formula  space group  case  functional  remark  result
Ti3Hf3TeS5Se6  P31m  near pair  HSE06+D3(BJ)  doubtful: it includes the strain energy of another functional's geometry  pair interaction energy (negative = attractive) -0.027 eV
(11-20) Sc5C surface  R-3m  9.8 Å slab  r²SCAN+D3(BJ)  -  work function 3.1 eV
Sn2InAu2Sb  R3m  neutral gold on the tin site (next to 4 Au, 3 Sb and 3 Sn), 24-atom supercell  r2SCAN  -  average outward displacement of the defect's nearest neighbors -0.050 angstrom; greatest distance moved by any host atom 0.177 angstrom
Ruddlesden-Popper ZrBa2O4  I4/mmm  barium-site rubidium, 1 in every 10 substituted  r2SCAN  -  calculated largest energy gap near the Fermi level 3.651 eV; calculated occupied-unoccupied gap 0.000 eV
Al3Sc5N8  Pmmm  nitrogen-site carbon (site 5 of 5), doped with 6.25% carbon  PBEsol  -  calculated occupied-unoccupied gap 0.000 eV
Al4CuRuW2  Pmm2  neutral copper on the tungsten site (12-fold site), vs. pure elements, 32 atoms/cell  r2SCAN  -  E_form -0.1 eV
(001) Al8Ir2V surface  Immm  16.6 Å slab  r2SCAN  -  surface energy 2.1 J m⁻²
(100) Sc5SiSe4 surface  I4/m  8.6 Å slab  r2SCAN  -  work function 3.1 eV